r2SCAN run on (110) MnFe4 surface [Fmmm, No. 69] finished: specific surface energy = 2.27 J m-2
LAK run on Mg2ZnP2 [P3m1, No. 156] finished: volumetric mass density = 3.16 g cm⁻³, ΔE vs. competing phases = 41 meV per atom